Calculations on BiGeLiTe3 in P3m1, no. 156 with LDA yield a formation energy of -0.37 eV per atom.

With r²SCAN+rVV10, we obtain for CoNi4Pt5 in P4/mmm, no. 123 (remark: doubtful: it includes the strain energy of another functional's geometry) a formation energy of -0.14 eV per atom.

With r²SCAN, we obtain for AsBIn2P2 in Cm, no. 8 a formation energy of -0.13 eV per atom.

With r²SCAN, we obtain for ordered CuGe0.5Sn1.5O3 in Cm, no. 8 a formation energy of -1.15 eV per atom.

With PET-MAD-S 1.6+D3(BJ) (machine-learned potential), we obtain for Fr2H6Ti in P-3m1, no. 164 a formation energy of -0.08 eV per atom.

With HSE, we obtain for MgNa2Se4Sn in I-4, no. 82 a formation energy of -1.02 eV per atom.

Calculations on AgB2CuS4 in I-4, no. 82 with r²SCAN yield a formation energy of -0.37 eV per atom.

Calculations on AtBaKO6Sr in F-43m, no. 216 with GGA-PBEsol yield a formation energy of -1.67 eV per atom.

With LDA, we obtain for Ca2O5Ti2 in P4/mmm, no. 123 a formation energy of -3.29 eV per atom.

With PET-OMat-S (machine-learned potential), we obtain for STe6Zn7 in I-4m2, no. 119 a formation energy of -0.50 eV per atom.

With RPA@r²SCAN, we obtain for Br2IK in R-3m, no. 166 a formation energy of -1.15 eV per atom.

Calculations on PuPd in Pnma with GGA-PBEsol (remark: doubtful) yield a formation energy of -0.50 eV per atom.

With GGA-PBEsol, we obtain for Cr5Te4 in I4/m, no. 87 a formation energy of 0.02 eV per atom.

With HSE, we obtain for Ga5Al3Sb8 in R3m (remark: doubtful: it includes the strain energy of another functional's geometry) a formation energy of -0.26 eV per atom.

With HSE, we obtain for CaYPd2Sn2 in P-3m1 a formation energy of -0.97 eV per atom.

With SOGGA11, we obtain for Pt2S2Se4Sn in P3m1, no. 156 (remark: doubtful: it includes the strain energy of another functional's geometry) a formation energy of -0.21 eV per atom.